Calculated properties

barium iron ruthenium oxide (Ba$_3$Fe$_2$RuO$_9$) [P-3m1, no. 164] by r2SCAN+U → electric field gradient V$_{zz}$ at Fe 2.17 ×10²¹ V/m², (V$_{xx}$ − V$_{yy}$)/V$_{zz}$ at the Fe site 0.00, electric field gradient V$_{zz}$ at Ru -2.23 ×10²¹ V/m², (V$_{xx}$ − V$_{yy}$)/V$_{zz}$ at the Ru site 0.00, magnitude of e²qQ/h at the Ru site 24.8 MHz, highest pure quadrupole resonance frequency of ruthenium 7.45 MHz
Ac$_2$B$_3$Na$_3$O$_9$ [Amm2, no. 38] by DFT (r2SCAN) → electron effective mass 0.53 mₑ
Am$_2$PbS$_8$Si$_2$ [Cc, no. 9] by DFT (r2SCAN) → electric field gradient V$_{zz}$ at Pb 17.3 ×10²¹ V/m², (V$_{xx}$ − V$_{yy}$)/V$_{zz}$ at the Pb site 0.57
CaNiSn [Pnma] by DFT (r2SCAN) → Drude plasma energy ħΩ_p 3.69 eV, Fermi velocity v$_F$ (rms) 4.47 ×10⁵ m/s, interconnect figure of merit ρλ 17.4 ×10⁻¹⁶ Ω m², minimum plasma frequency 3.13 eV, max. plasma freq. 4.17 eV, electrical resistivity times electron mean free path (ρ·λ) for transport along the best axis 14.3 ×10⁻¹⁶ Ω m²
mercury niobium bromide (Hg$_2$NbBr$_5$) [I4mm, no. 107] by r2SCAN+rVV10 → magnetic moment per atom 0.00 Bohr magnetons per atom
Rb₂CoMnCl₆ [R3̄m] by r2SCAN+U → formation energy -1.74 eV atom⁻¹
Ca2Au5Ga3 [Cmc21] by DFT (r2SCAN) → PDOS(E$_F$) of calcium 3d orbitals per eV per atom of Ca 0.34, PDOS(E$_F$) of gold 5d orbitals per eV per atom of Au 0.081, PDOS(E$_F$) of gallium 4s orbitals per eV per atom of Ga 0.062, PDOS(E$_F$) of gallium 4p orbitals per eV per atom of Ga 0.53
barium strontium zinc fluoride (BaSrZn$_2$F$_8$) [I-4, no. 82] by r2SCAN + SOC → energy separation of the spin-split valence bands 0.00 meV, CB spin splitting 0.00 meV